When Ag4 Au1 Ba2 Ga3 (space group P-4m2, No. 115) is calculated with r2SCAN meta-GGA, the calculated energy band gap is 0.00 eV.